crystal	space group	system	functional	remark	result
Zn2Cd4SeTe5	P3m1	-1.5% biaxial strain in the (0001) plane	BEEF-vdW	-	E(ε) − E(0) 3.616 meV/atom; half-trace of the in-plane stress tensor (compression negative) -1.036 GPa
Ba<sub>2</sub>LaO<sub>6</sub>Ru	R-3	+1.5% biaxial (0001) strain at constant perpendicular cell length	HISS	not the ground state; without LO-TO splitting	highest optical phonon frequency at Γ 763 1/cm
Ca2Pt3Rh	R-3m	-	mBEEF	-	DOS near E<sub>F</sub> (about ±0.2 eV) 0.381 states/eV per atom
stannite Cu<sub>2</sub>MnSe<sub>4</sub>Sn	I-42m	biaxial ε<sub>∥</sub> = +2%, (001) plane	r2SCAN meta-GGA	-	average volume per atom 24.0 Å^3/atom